{"compound": "MgZnO2(010) surface", "space_group": "Pmc21", "system": "16.8 Å film", "method": "DFT (PBEsol)", "mean nearest-neighbor separation [Å]": 1.942, "film thickness measured between the outermost atomic centers [Å]": 14.92, "minimum interatomic distance [Å]": 1.888}